{"formula": "surface formed when 13.5 H atoms per nm² are added to clean Si(100) with p(2×2) dimer buckling", "case": "recoil ejection of SiH3 from the surface, recoil group: whole SiH3, direction: outward normal, surface attachment: 1 Si-Si bond, depth of group's Si below highest atom: 0.90 Å, cell: 1.18 nm², temperature: 0 K", "xc": "r2SCAN molecular dynamics", "remark": "not checked against measurements", "estimated asymptotic outward kinetic energy of SiH3 for an initial recoil energy of 3.858 eV [eV]": 0.12, "estimated asymptotic outward kinetic energy of SiH3 for an initial recoil energy of 4.417 eV [eV]": 0.85}